First-principles data

Ti2TaWN2 (space group P4mm); PBE; density of states within about 0.2 eV of the Fermi level 0.841 states/eV per atom
anti-rutile dititanium nitride, under biaxial strain of +3.6% in the (001) plane; PBEsol; density of states within about 0.2 eV of the Fermi level 0.498 states/eV per atom; Drude plasma energy (mean over directions) 3.582 eV; Drude plasma energy (in the basal plane) 2.879 eV; Drude plasma energy (along c) 4.682 eV; resistivity times mean free path, ρλ (mean over directions) 13.60 10⁻¹⁶ Ω m²; resistivity times mean free path, ρλ (in the basal plane) 20.73 10⁻¹⁶ Ω m²
magnesium diboride (space group P6/mmm), in the YB₂ lattice; PBEsol; density of states within about 0.2 eV of the Fermi level 0.263 states/eV per atom; mean Fermi velocity 7.845 10⁵ m/s; Drude plasma energy (mean over directions) 6.332 eV; Drude plasma energy (in the basal plane) 6.491 eV; Drude plasma energy (along c) 6.001 eV; resistivity times mean free path, ρλ (mean over directions) 10.66 10⁻¹⁶ Ω m²
B11 ZrAg (space group P4/nmm); PBEsol; density of states within about 0.2 eV of the Fermi level 0.562 states/eV per atom; mean Fermi velocity 4.781 10⁵ m/s; Drude plasma energy (mean over directions) 4.625 eV; Drude plasma energy (in the basal plane) 4.742 eV; Drude plasma energy (along c) 4.380 eV; resistivity times mean free path, ρλ (mean over directions) 12.57 10⁻¹⁶ Ω m²
CaF2-type platinum dialuminide, under biaxial strain of +3% in the (110) plane; PBEsol; density of states within about 0.2 eV of the Fermi level 0.399 states/eV per atom; mean Fermi velocity 9.656 10⁵ m/s; Drude plasma energy (mean over directions) 7.845 eV; resistivity times mean free path, ρλ (mean over directions) 8.312 10⁻¹⁶ Ω m²; mean in-plane stress, positive in tension 3.766 GPa
Ru₂Ir (space group P-3m1); r2SCAN+rVV10; density of states within about 0.2 eV of the Fermi level 0.873 states/eV per atom; mean Fermi velocity 6.132 10⁵ m/s
ε-nickel nitride; LDA; density of states within about 0.2 eV of the Fermi level 0.563 states/eV per atom
B2 RhGa; PBEsol; density of states within about 0.2 eV of the Fermi level 0.421 states/eV per atom; mean Fermi velocity 4.707 10⁵ m/s; shear modulus (Hill average) 63.57 GPa; Young's modulus (Hill average) 173.4 GPa; elastic constant C11 271.2 GPa; elastic constant C12 182.5 GPa